Calculated properties

Calculations on PtAl3 (Pm-3m) with TPSS yield a formation energy of -0.45 eV/atom.
Calculations on AgSc3As2Se2 (#115) with r²SCAN yield an electron effective mass of 1.43 m_e.
With PBEsol, we obtain for Si4GeSn3 (#160) (+2% biaxial strain in the (0001) plane, other dimensions held) a lowest optical phonon at the zone centre (negative if imaginary) of 35.84 cm⁻¹.
With PBEsol, we obtain for Y4Hf3ZrBi4 (#12) a density of states within about 0.4 eV of the Fermi level of 0.924 states/eV per atom, a shear modulus (Hill average) of 41.06 GPa, a Young's modulus (Hill average) of 105.5 GPa, a Poisson's ratio (Hill average) of 0.285, a longitudinal speed of sound in a polycrystal of 3.713 km/s and a transverse speed of sound in a polycrystal of 2.035 km/s.
Calculations on ZrTeS4 (#10) with rVV10 yield a volume of 24.3 Å³/atom.
With Stillinger-Weber (force field), we obtain for Cd4S3Te (#8) (-1.5% uniaxial strain along [100]) a volume of 26.7 Å³/atom.
With PBEsol, we obtain for CuInGa4S8 (#111) a bulk modulus of 48 GPa.
Calculations on NbAl (#227) (on the lattice of WAl) with LDA (remark: without LO-TO splitting) yield a highest zone-center phonon of 366 cm-1.
Calculations on ZnMnF6 (#148) (on the lattice of ZnIrF6) with PBEsol yield a magnetic moment of 0.38 μB/atom. Experiment gives unstrained ZnMnF6 (LiSbF6 type, R-3) a saturation moment per atom of 0.359 μB (4.2 K, magnetization vs 1/H).
With r²SCAN, we obtain for half-Heusler TiIrAs (F-43m) a calculated smallest direct gap of 1.123 eV.
Calculations on RbCsMgBr2Cl2 (#107) with PBEsol yield a calculated band gap of 4.25 eV.
With MS-B86bl, we obtain for RbSrSbCl6 (P312) (on the lattice of RbCaSbCl6) a calculated smallest direct gap of 3.814 eV.
Calculations on marcasite-type ruthenium diarsenide (+2% uniaxial strain along [001]) with r²SCAN (remark: without LO-TO splitting) yield a highest zone-center phonon of 301 cm-1.
With HSE06, we obtain for AlIn3P3Sb (#6) (+1.2% uniaxial strain along [100]) a volume of 26.4 Å³/atom.
Calculations on LiYRhSb (#216) with PBEsol yield a lowest optical phonon at the zone centre (negative if imaginary) of 136.3 cm⁻¹ and a birefringence (extraordinary less ordinary index) of 0.000.
With PBEsol, we obtain for Mn2OsSi (#47) (on the lattice of Mn2FeSi) a density of states within about 0.2 eV of the Fermi level of 0.792 states/eV per atom, a mean Fermi velocity of 2.301 10⁵ m/s, a spin polarisation near the Fermi level of 55.91 % and a largest spin moment on one atom of 2.213 μB.
With LDA, we obtain for FeAlH6 (R-3) a density of states within about 0.2 eV of the Fermi level of 0.546 states/eV per atom, a spin polarisation near the Fermi level of -100 % and a largest spin moment on one atom of 0.817 μB.
Calculations on Ge2BiSbTe5 (R3m) with LDA (remark: without LO-TO splitting) yield a highest zone-center phonon of 186 cm-1.
With r2SCAN+rVV10, we obtain for BSeCl (#38) (-1% uniaxial strain along [010]) a volume of 23.8 Å³/atom.
With LDA, we obtain for Au2Sb (#194) a volume of 20.8 Å³/atom.
With SevenNet-0 (machine-learned potential), we obtain for HfFe5 (#65) (remark: doubtful: it relaxed to a cell whose proportions differ from the given one's by over 8%) a formation energy of -0.04 eV/atom.
With LDA, we obtain for Mg2CdSc6Zn3 (#65) a density of states within about 0.4 eV of the Fermi level of 0.945 states/eV per atom.
With r²SCAN, we obtain for Pt2MgGa (#123) (on the lattice of Pt2AgGa) a resistivity at 300 K of 5.8 μΩ cm.
With SevenNet-l3i5 (machine-learned potential), we obtain for MgCdZnTeO6 (#146) a shear modulus (Hill average) of 54.49 GPa, a Young's modulus (Hill average) of 142.8 GPa, an elastic constant C11 of 235.2 GPa, an elastic constant C12 of 113.2 GPa, an elastic constant C13 of 72.08 GPa and an elastic constant C33 of 170.9 GPa.